Calculated properties

Compound	Symmetry	System	Functional	Relaxed interlayer spacing d_1,2 (layers numbered from the top) [Å]	Relaxed interlayer spacing d_2,3 (layers numbered from the top) [Å]	Relaxed interlayer spacing d_3,4 (layers numbered from the top) [Å]
RuSi	Pm-3m	free-standing 1.44 nm thick (110) film, 7 atomic layers	r²SCAN	2.046	2.058	2.054